Calculated properties

Q: What does PBEsol ΔSCF on r2SCAN+rVV10 geometries give for a surface Ru atom (bonded to 6 Al and 4 Ru, and to Br of the adsorbate; 0.1 Å above the adsorbate-free surface's top heavy atom; one of 4 alike) beside reacted Br2 (split into 2 × Br (on Ru)) on clean RuAl(110) slab (surface concentration Γ = 1.00 nm⁻²) (remark: its lab check passed, but had no case like this; other products may be lower)?
A: The core-level Ru 3d5/2 binding-energy shift (relative to the substrate's own line) is 0.08 eV.